Ge–H bond scission by HF(aq) in the Ge(GeH3)2(SiH3)–H cluster model of SiGe, 3 further explicit waters, etchant at 1 mol/L, direct path with no adduct by LC-ωPBE-D3(BJ)/SMD//B3LYP-D4 (remark: this method missed its lab check) -> complexation free energy at 25 °C (reactant complex minus separated reactants) 26.5 kJ mol⁻¹, G(TS) − ΣG(isolated reactants) at 25 °C for Ge–F formation and Ge–H scission with H transfer 149.3 kJ mol⁻¹, free energy of the product complex with respect to the isolated reactants at 25 °C 29.1 kJ mol⁻¹
TiN(111), with a full layer of O in the places of the next N, after adsorbing 9.7 Cl per nm², removal of one surface atom as TiCl4(g), 0.93 nm² cell by r2SCAN+rVV10 (remark: not checked against measurements; a rebuilt layer, which a real surface needn't reach; an upper bound) -> ΔE_removal at the most favorable site found, with any ligands drawn from the surface 6.51 eV
[Sb(OH)4]⁻(aq) + Cl⁻(aq) + H⁺(aq) ⇌ [SbCl(OH)3]⁻(aq) + H2O by DLPNO-CCSD(T)/CBS//B3LYP-D4 plus ωB97M-V/SMD solvation with no outer waters and a literature proton hydration energy (remark: not checked against measurements, and ωB97M-V/SMD's mean absolute error on binding constants is 8.1 log units) -> log10 equilibrium constant (25 °C) 20.0
bare Re(0001), etch step SF6(g) → 3 F (each on 1 Re) + SF3 (near the surface, with no covalent bond to it), where the SF3 is held as a cation (SF6 breaking its S-F bond), 1.05 nm² cell by rev-vdW-DF2//r2SCAN+rVV10 (remark: not checked against measurements) -> ΔE‡ relative to the adsorbed state 0.06 eV, transition-state energy vs. reactants at infinite separation -0.14 eV, energy barrier for the back reaction 2.85 eV, effective activation energy E_a,eff (largest uphill climb from any state to a later one) 0.06 eV
bare a-InGaZnO4, surface Ga atom (bonded to 3 O, and to C of the adsorbate; 2.4 Å below the adsorbate-free surface's top heavy atom) beside reacted GaEt3 (split into C4H10Ga (on O) and C2H5 (on Ga)), coverage 0.86 per nm² by HSE06 ΔSCF on r2SCAN+rVV10 geometries (remark: its lab check passed, but had no case like this; one small patch, and a learned potential made the glass; its calibration, in a metal, may not carry over; other products may be lower) -> BE(Ga 2p3/2) relative to E_vac of the surface prior to adsorption (single-line experimental calibration) 1122.83 eV
β-silicon nitride in P6_3/m, pair made of a N-site vacancy and Mg incorporated on the Si sublattice (V_N–Mg_Si), charge 0, spin 1/2, on the N site with 3 Si at a mean 1.73 Å, about Cs symmetry, nucleus: Si with 3 N at 1.69 Å, 3.42 Å from the atom with the most spin by DD-PBE0 on HSE06 geometries (remark: this charge is never the stable one; the isotropic part lacks core polarization) -> ²⁹Si a_iso -125 MHz, axial spin-dipolar term b of the ²⁹Si A-tensor (A∥ = a_iso + 2b) -18.5 MHz
bare Ru(0001) surface, ordered monolayer of the alkyne C20H38 (R-C≡CH → RCC* + ½ H2, R = octadecyl) by rev-vdW-DF2 (remark: this kind of calculation missed its lab check) -> energetically most favorable coverage on a per-molecule basis (out of 3.97, 4.54 and 5.29) 3.97 molecules/nm²
MoF6/α-cristobalite SiO2(101), surface groups: 2.4 OSiMe3 nm⁻² + 2.4 OH nm⁻², coverage 0.61 per nm², intact by r2SCAN+rVV10 (remark: one of several forms of this termination) -> E_def(surface) 0.09 eV, adsorbate deformation energy 0.01 eV, interaction energy of the deformed adsorbate and surface -0.50 eV, nonlocal dispersion contribution to the adsorption energy -0.37 eV
gas-phase dissociative attachment (e + Te(SiH3)Cl → SiH3 + TeCl⁻) by ωB97M-V//ωB97X-D3(BJ) (remark: not checked against measurements) -> thermochemical threshold at 0 K 0.22 eV
CaNi4B in P6/mmm, r2SCAN structure by HSE06 + Boltzmann transport with a constant mean free path (remark: the same calculation in r2SCAN missed its lab check) -> 1/(e·abs(mean R_H)) at 295 K 6.50 ×10²² cm⁻³, μ_H(295 K) per nm of mean free path 0.536 cm² V⁻¹ s⁻¹
single Si antisite atom on the Ta sublattice, 0.8 Å beneath the Si-terminated (10-12) surface of TaSi2, Si relaxes off the site by rev-vdW-DF2 -> Si height above the topmost atoms of the clean surface -0.36 Å, Si offset from the lattice site 1.11 Å, r(Si–Si) to the nearest neighbouring Si atom 2.54 Å, shortest d(Si–Ta) 2.63 Å, QTAIM charge of Si -0.04 e, max. host atom displacement 1.13 Å
gas-phase dissociative electron attachment e⁻ + MoCpCl → MoCl + Cp⁻ by CCSD(T)//ωB97X-D3(BJ) (remark: not checked against measurements) -> thermochemical threshold at 0 K 2.22 eV
Si dangling bond back-bonded to two O atoms and one Si atom near the SiO2/Si0.75Ge0.25(110) interface (Si0.75Ge0.25 strained to Si), 1.4 Å into the amorphous SiO2 from interface 1, total charge 0, reaction: Si• + HCl → Si-Cl + H by DFT-HSE06 (remark: one path at one site in one model; not checked against measurements) -> forward activation energy 0.64 eV, barrier height for the reverse reaction 0.68 eV, reaction energy -0.04 eV
MgO (magnesium oxide), H at an interstitial site (H_i), charge -1, Td symmetry by PBEsol at r2SCAN's lattice -> mean separation of the defect's hydrogen atom from 4 neighbouring magnesium atoms 1.770 Å
MoOCl3 + AlH(CH3)2 → MoH(O)Cl2 + Al(CH3)2Cl (gas-phase ligand exchange) by PW6B95-D3(BJ)//ωB97X-D3(BJ) (remark: not checked against measurements) -> enthalpy of reaction at 298 K -81.2 kJ mol⁻¹
gas-phase dissociative electron attachment e⁻ + Si(nPr) → Si + nPr⁻ by CCSD(T)//ωB97X-D3(BJ) (remark: not checked against measurements) -> thermochemical threshold at 0 K 2.83 eV
CrCl3⁻ + Cl dissociation channel of isolated CrCl4⁻ by ωB97M-V//ωB97X-D3(BJ) (remark: not checked against measurements; unsure, as CCSD(T) disagrees) -> fragmentation energy at 0 K 2.74 eV
GaN (gallium nitride), P incorporated on the Ga sublattice (P_Ga), charge +2, no free-carrier scattering, 1e20 defects/cm³, averaged over directions by HSE06 (partly with r2SCAN force constants) + T-matrix and Boltzmann transport (remark: the same calculation in r2SCAN missed its lab check on dopants that give free carriers; the defect's scattering is probably a little low) -> lattice thermal conductivity at 300 K with defect scattering from force-constant changes only 162 W m-1 K-1
bare Cu(111), reaction aniline → C6H6N* + H* (by C-H scission), 0.88 nm² cell, gas at 10 Pa by transition-state theory on optB88-vdW//r2SCAN+rVV10 (remark: r2SCAN+rVV10 missed its lab check on sticking probabilities; with estimated vibrations) -> log10 of the rate constant from the adsorbed state in s⁻¹ at 250 °C -1.2
CaF2 (calcium fluoride) in Fm-3m, O incorporated on the F sublattice (O_F) by r2SCAN with HSE06 band edges (remark: the carriers may be the host's own; a charge may not be stable; this method missed its lab check) -> most positive stable charge 2 e
gaseous BMe2I by PBE0-D3(BJ) -> d_B-C (central atom-ligand bond) 1.553 Å, d_B-I (central atom-ligand bond) 2.156 Å, IAO atomic charge at the B center 0.22 e, q(B) of the central atom from Bader analysis 1.71 e
[Zr(C2H5NO2)(OH)2(H2O)4]²⁺(aq), distorted dodecahedral, singlet, ligand bound by 2 carboxyl O, protonated at amine N; ligand, in any protonation state: glycinate by ωB97M-V/SMD//B3LYP-D4 with no outer waters -> lowest Zr–O(carboxyl) Wiberg bond index 0.24, largest Wiberg bond index between Zr and a carboxyl O of the ligand 0.34, lowest Zr–OH WBI 0.85, maximum Zr–OH Wiberg bond index 0.88, smallest Zr–O(water) Wiberg bond index (WBI) 0.29, highest Wiberg bond index (WBI) between Zr and a coordinated water molecule 0.33
one Mo atom on free-standing monolayer h-BN with a single B vacancy, at 4% biaxial tension by HSE06+rVV10 on r2SCAN+rVV10 geometries (remark: the same calculation in r2SCAN+rVV10 missed its lab check) -> binding energy at the global-minimum site with respect to the free atom, positive if bound 9.73 eV, transition-state energy for penetration relative to the free atom -8.78 eV, lowest-energy-site energy with respect to an adatom on the pristine monolayer -9.48 eV, ΔE_TS for passing through the sheet (ref. adatom on pristine sheet) -8.53 eV
4H-silicon carbide in P6_3mc, pair made of P incorporated on the Si sublattice and a C-on-Si antisite (P_Si–C_Si), 4H polytype, charge +1, on the Si site with 4 C at 1.88 to 1.89 Å, atom: C with 4 C at 1.66 to 1.72 Å, part of the defect by r2SCAN ΔSCF (remark: such values missed their lab check) -> C 1s core-level shift with respect to the site-averaged pristine bulk value 3.90 eV, C 1s initial-state CLS vs. site-averaged C in the defect-free host 4.11 eV, core-hole screening component of the C 1s XPS chemical shift with respect to the mean over carbon sites in the defect-free crystal -0.21 eV